Crystal, Symmetry, Method, Calculated bandgap [eV]
Zr₂Ti₂CN₃, "R-3m, rhombohedral", r²SCAN, 0.0